Simulation summary

When As on the Mo site in ZrMo2O8 (zirconium molybdate) [P-3m1] (16.7% As doping) is calculated with rVV10, the net spin moment of the cell is 1 μB and the largest spin moment on one atom is 0.436 μB.